Within GAM, MgSc2GeO6 (space group P-3m1) (remark: without LO-TO splitting) is found to have a highest zone-center phonon of 737 cm⁻¹. Within HSE06+BSE, LiF (space group Fm-3m) (+1.6% biaxial strain in the (110) plane, other dimensions held) is found to have a binding energy of the lowest direct exciton of 2.113 eV, an energy of the lowest bright exciton of 9.027 eV and a refractive index at 589 nm with excitons of 1.478. Experiment gives unstrained LiF (Fm-3m) an exciton binding energy of 1800 meV and a refractive index of 1.392 (single crystal, visible). Within AM05, Ru<sub>3</sub>IrNi<sub>2</sub> (space group P3m1) is found to have a formation energy of 0.05 eV per atom. Within r²SCAN, 1T-VS<sub>2</sub> is found to have a magnetic moment of 0.33 μB per atom. ZnO (space group P6<sub>3</sub>mc) (+0.5% (11-20) biaxial strain) was studied in PET-MAD-S 1.6 (machine-learned potential) (remark: without LO-TO splitting), where its highest zone-center phonon equals 557 cm⁻¹. Within PET-MAD-S 1.6 (machine-learned potential), Ag<sub>4</sub>Si (space group Cmmm) is found to have a shear modulus (Hill average) of 27.06 GPa, a Young's modulus (Hill average) of 73.40 GPa, a Poisson's ratio (Hill average) of 0.356, a longitudinal speed of sound in a polycrystal of 3.771 km/s, a transverse speed of sound in a polycrystal of 1.782 km/s and an elastic Debye temperature of 228.2 K. SrMnRhP2 (space group I-4m2) was studied in GGA-PBEsol, where its lowest optical phonon at the zone centre (negative if imaginary) equals 110.2 cm⁻¹. Within r²SCAN, CsCl-type RhIn (space group Pm-3m) (-3% (001) biaxial strain) (remark: doubtful) is found to have an energy relative to the unstrained cell of -0.635 meV/atom.